Computed values

At the HSE06 hybrid DFT level, gamma′-Ni3Al (+2% [001] uniaxial strain, lateral dimensions fixed) shows a lowest zone-centre optic mode frequency (negative when imaginary) of 205.4 cm⁻¹.